Calculated properties

r2SCAN gives potassium molybdenum sulfide (KMoS) (P63/m, no. 176) (remark: the magnetic order is undecided) a magnetic moment per atom of 0.0 Bohr magnetons per atom.
r2SCAN predicts that La3BiO7 (Cmcm) has a magnetic moment per atom of 0.0 Bohr magnetons per atom.
r2SCAN+U gives manganese titanium oxide (Mn5Ti4O18) (C2/m, no. 12) (remark: the magnetic order is undecided) a magnetic moment per atom of 0.3 Bohr magnetons per atom.
PBEsol gives Sc2Pd4SnGe (P4/mmm) a magnetic moment per atom of 0.0 Bohr magnetons per atom.
r2SCAN predicts that hafnium tantalum phosphide (HfTaP2) (P63/mmc, no. 194) has a magnetic moment per atom of 0.0 Bohr magnetons per atom.
r2SCAN predicts that zirconium niobium nitride (Zr6NbN8) (P63/mmc, no. 194) (remark: the magnetic order is undecided) has a magnetic moment per atom of 0.1 Bohr magnetons per atom.
r2SCAN+rVV10 predicts that NaPO2F2 (C2/c) has a magnetic moment per atom of 0.0 Bohr magnetons per atom.
r2SCAN predicts that lanthanum scandium oxide (La2Sc2O5) (Imma, no. 74) has a magnetic moment per atom of 0.0 Bohr magnetons per atom.
r2SCAN gives CuAl3Se (P-3m1) a magnetic moment per atom of 0.0 Bohr magnetons per atom.
r2SCAN gives zirconium nitride (Zr2N) (P-3m1, no. 164) (remark: the magnetic order is undecided) a magnetic moment per atom of 0.2 Bohr magnetons per atom.
r2SCAN+rVV10 gives In5Sn2Bi5 (C2/m) a magnetic moment per atom of 0.0 Bohr magnetons per atom.
r2SCAN+rVV10 gives CaYPS (R3m) a magnetic moment per atom of 0.0 Bohr magnetons per atom.